Calculations on Y2Ir3Al9 (space group C2/c) with r²SCAN yield a states at Fermi level with spin-orbit coupling of 0.30 per eV per atom and a cohesive energy with spin-orbit coupling of 5.20 eV/atom.
Calculations on Rb2NbBr2Cl4 (space group I4/mmm) with r2SCAN+rVV10 yield an effective density of valence states at 300 K of 3.1e+19 per cm³, a distance to the next valence band of its spin of 2.54 eV and a distance to the valence top of the other spin of 2.13 eV.
Calculations on TlCu6O8I (space group Fm-3m) with r²SCAN yield a states at the Fermi level per eV per atom of its element (Tl 6s) of 0.00, a states at the Fermi level per eV per atom of its element (Tl 6p) of 0.030, a states at the Fermi level per eV per atom of its element (Cu 3d) of 0.27, a states at the Fermi level per eV per atom of its element (I 5p) of 0.038 and a states at the Fermi level per eV per atom of its element (O 2p) of 0.26.
Calculations on SrFePtO6 (space group P312) with r²SCAN yield a sizes of spin moments (with spin-orbit coupling, Fe) of 2.14 μB and a sizes of spin moments (with spin-orbit coupling, Pt) of 0.18 μB.